Al2 Ba3 F12 (space group Pnnm); r²SCAN; mean atoms-in-molecules (AIM) basin volume for Ba 23.1 Å³; mean atoms-in-molecules (AIM) basin volume for Al 3.0 Å³; mean atoms-in-molecules (AIM) basin volume for F 13.6 Å³
CuZnGa4 (space group I4/mcm); r²SCAN; mean atoms-in-molecules (AIM) basin volume for Cu 13.7 Å³; mean atoms-in-molecules (AIM) basin volume for Zn 14.4 Å³; mean atoms-in-molecules (AIM) basin volume for Ga 16.9 Å³
CeNF (space group P4/nmm); r2SCAN shifted to the HSE06 gap; index of refraction at 589 nm for light polarized perpendicular to the c-axis 3.15; index of refraction along c at a wavelength of 589 nm 2.70
Cs1 K1 O3 Pb1 (space group C2/c); r²SCAN; energy spacing of the two uppermost valence bands 0.00 eV
C5H7N11O6 (space group P-1); r2SCAN+rVV10; mean atoms-in-molecules (AIM) basin volume for C 7.5 Å³; mean atoms-in-molecules (AIM) basin volume for H 3.1 Å³; mean atoms-in-molecules (AIM) basin volume for O 15.3 Å³; mean atoms-in-molecules (AIM) basin volume for N 11.2 Å³
Y8C3NS4 (space group R-3m); r²SCAN; formation energy -1.71 eV per atom
Ir1 Rh1 Ta1 Ti1 (space group I-4m2); r²SCAN; mean atoms-in-molecules (AIM) basin volume for Ti 9.3 Å³; mean atoms-in-molecules (AIM) basin volume for Ta 13.4 Å³; mean atoms-in-molecules (AIM) basin volume for Rh 17.6 Å³; mean atoms-in-molecules (AIM) basin volume for Ir 21.0 Å³
Na3 Nd2 S6 Y1 (space group C2/m); r²SCAN; hole effective mass perpendicular to the ab plane 1.0 mₑ; hole effective mass along b 1.7 mₑ; m*_h,a 1.8 mₑ
Al3 Mn1 Sr1 (space group Pm-3m); r²SCAN; per-atom electron population of the occupied Mn(3d) states 6.2; mean energy of the filled manganese 3d states measured from the Fermi level -1.74 eV; per-atom electron population of the occupied Al(3p) states 2.3; mean energy of the filled aluminum 3p states measured from the Fermi level -2.31 eV
Al1 Rh1 Y1 (space group Pnma); r²SCAN; volume-normalised absorption cross-section of a small spherical particle in water over 400–700 nm 16 μm²/μm³; volume-normalised absorption cross-section of a small spherical particle in water over 700–1350 nm 5.4 μm²/μm³
Ge2 La3 Pt4 (space group C2/m); r²SCAN; per-atom electron population of the occupied La(5d) states 2.0; mean energy of the filled lanthanum 5d states measured from the Fermi level -2.73 eV; per-atom electron population of the occupied La(4f) states 0.2; mean energy of the filled lanthanum 4f states measured from the Fermi level -2.02 eV; per-atom electron population of the occupied Pt(5d) states 9.0; mean energy of the filled platinum 5d states measured from the Fermi level -3.30 eV
Au2 Bi1 P2 (space group Cmcm); r²SCAN; Bader partial charge averaged over Au sites -0.28 e; Bader partial charge averaged over Bi sites 0.45 e; Bader partial charge averaged over P sites 0.06 e